According to r²SCAN, Pt$_3$C in P-1 has a largest atomic moment of 0.22 μB, a magnetisation of 0.10 T and a size of the spin polarisation at Fermi level of 9 %.